formula; symmetry; case; theory; remark; result
HfTiV2Se8; -; sheet; PBEsol; -; "near-Fermi-level density of states (DOS, window half-width ≈ 0.4 eV) 0.530 states/eV per atom; DOS spin polarization near E_F 35.01 %; max. atomic spin moment m_s 0.847 μ_B"
SrAu₃Ga; P4/nmm, No. 129; -; PBEsol; -; volume 21.6 Å³/atom
ordered In₀.₂₅Al₀.₅Ga₀.₂₅As₀.₅P₀.₅; Pmm2, No. 25; -; PBEsol; -; volume 22.7 Å³/atom
Nb₃MoRu; Cmcm, No. 63; -; HSE06; doubtful: it includes the strain energy of another functional's geometry; E_form -0.33 eV per atom
(110) M-yttrium tantalate surface; -; 9.5 Å film; r2SCAN+rVV10; -; surface energy per unit area 1.45 J m⁻²
VNi₂Ga; Fm3̄m, No. 225; substitutional titanium on the vanadium site (Ti(V)), 1 in 8; r²SCAN; -; near-Fermi-level density of states (DOS, window half-width ≈ 0.4 eV) 0.850 states/eV per atom
Ca₂Pd₃Al₄Ge; P4̄m2, No. 115; substitutional silicon on the aluminum site (Si(Al)) (site 3 of 3), 25% Si; HSE06; -; near-Fermi-level density of states (DOS, window half-width ≈ 0.4 eV) 0.367 states/eV per atom
Hf2N2O; P21/m; (010) surface, 3.4 Å film; r²SCAN; -; electron affinity 2.52 eV
HPbOI; C2/m, No. 12; neutral hydrogen vacancy defect (v(H)), 32-atom cell, from the pure elements; optB88-vdW; doubtful: it includes the strain energy of another functional's geometry; formation enthalpy 2.40 eV
(112̄0) YAu₂In surface; P6₃/mmc, No. 194; 9.4 Å film; PBEsol; -; surface energy per unit area 1.16 J m⁻²
MoN (molybdenum mononitride); P3m1, No. 156; substitutional indium on the molybdenum site (In(Mo)), 1 in 18; r2SCAN-L; -; near-Fermi-level density of states (DOS, window half-width ≈ 0.4 eV) 0.567 states/eV per atom
(101) Mg₅Au₃ surface; I4/mcm, No. 140; 11.9 Å film; HSE06; -; work function 3.83 eV
Ge3Si3N8; P-6; neutral F interstitial, 28-atom cell; optB88-vdW; -; "theoretical largest spacing between adjacent energy levels near the Fermi level 3.326 eV; theoretical occupied-unoccupied gap 0.000 eV"
Ag₄TeO₄S; P2₁3, No. 198; substitutional lead on the silver site (Pb(Ag)) (3-fold site), 1 in 16; vdW-DF2; doubtful: it includes the strain energy of another functional's geometry; substitution energy E_sub -0.81 eV
(100) Ba₂GaAsP surface; Pmmn, No. 59; 6.4 Å film; PBEsol; -; work function 3.18 eV
ordered WS₀.₅Te₁.₅; Pm, No. 6; -; r2SCAN+D3(BJ); -; "unit cell dimension a 6.138 angstrom; b 3.407 angstrom; c-axis length 14.21 angstrom; crystal density 8.767 g cm⁻³; mean distance to the closest neighbouring atom 2.608 angstrom; ∠(a, c) of the conventional cell 94.06 degrees"
Zr₃PdCu₂Al₃; P31m, No. 157; neutral zirconium-on-aluminum antisite (Zr(Al)), 27-atom cell; r²SCAN; -; near-Fermi-level density of states (DOS, window half-width ≈ 0.4 eV) 0.555 states/eV per atom
Sc₃SiC; Pm3̄m, No. 221; neutral oxygen in an interstitial position (Oᵢ), 40-atom cell, from the pure elements; GAM; doubtful: it includes the strain energy of another functional's geometry; formation enthalpy -3.10 eV
HgCdSTe; R3m; P substituting for S, 1 in 7; PET-OMAD-S (machine-learned potential); -; substitution energy E_sub 0.98 eV
SrAuP; P-6m2; Ca substituting for Sr (site 1 of 2), 1 in 12; r²SCAN; -; "unit cell dimension a 4.326 angstrom; c-axis length 12.75 angstrom; mean dopant-site bond length (CN = 12) 3.252 angstrom; per-atom volume change ΔV/V_0 -0.780 %"
Mg3Gd; Fm-3m; neutral Mg-on-Gd antisite, 32-atom cell; HSE06; not the ground state; "near-Fermi-level density of states (DOS, window half-width ≈ 0.4 eV) 0.370 states/eV per atom; DOS spin polarization near E_F -2.25 %; total magnetic moment per cell 52.26 μ_B; max. atomic spin moment m_s 7.021 μ_B"
ZrZnInAl; Pmmm, No. 47; substitutional magnesium on the indium site (Mg(In)), 1 in 8; MACE-MPA-0 (machine-learned potential); -; substitution energy E_sub 0.09 eV
TaMo₂Se₆; Cm, No. 8; atomically thin sheet, 2 layers; HSE06+D3(BJ); -; near-Fermi-level density of states (DOS, window half-width ≈ 0.2 eV) 0.324 states/eV per atom
(110) Zn₂ZrF₈ surface; C2/m, No. 12; 11.2 Å film; HSE06; -; theoretical band gap 6.84 eV